Simulation summary

Task: estimate the PBEsol result for B2 ruthenium aluminide.
Answer: DOS within ~0.4 eV of E_F 0.756 states/eV per atom

Task: estimate the optB88-vdW result for substitutional I on the Te site in rock-salt gallium telluride (substituted fraction x = 1/16).
Answer: DOS within ~0.4 eV of E_F 0.399 states/eV per atom